DFT results

Task: estimate the LAK on r²SCAN geometries result for a Ga atom (bonded to 5 O; 3.85 Å from the defect) at interstitial H (charge +1; as a hydroxyl; nearest metals Ga at 2.4 Å, In at 2.7 Å, Ga at 2.8 Å, Zn at 2.9 Å and In at 3.5 Å) in amorphous InGaZnO4 of low density (5.53 g/cm³) (remark: such values missed their lab check; a learned potential made the glass).
Answer: quadrupole coupling C_Q of ⁷¹Ga 8.9 MHz